Calculated properties

At the DFT-r2SCAN level, polar orthorhombic (Pca21) HfO2 with Al on 6.25% of the cation sites and compensating vacancies on 1.56% of the O sites ((111) film at 0% biaxial strain, one quasi-random Hf30Al2O63 cell, uniform polarization reversal through the tetragonal structure) (remark: not checked against measurements; the tetragonal structure is distorted) shows an energy barrier for polarization reversal of 50.4 meV per formula unit, an energy offset of the reversed-polarization state from the starting state, without dopant migration of 35.9 meV per formula unit and a Ps = ΔP/2 along the c axis of 41.6 μC/cm².
At the HSE06 on r2SCAN+rVV10 geometries level, wurtzite Al0.75Sc0.25N with Y on 8.33% of the cation sites ((0001) film at +1% biaxial strain, one quasi-random Al32Sc12Y4N48 cell, lowest unconstrained path found for polarization reversal in 48 formula units) (remark: not checked against measurements) shows an energy barrier for polarization reversal of 56.6 meV per formula unit.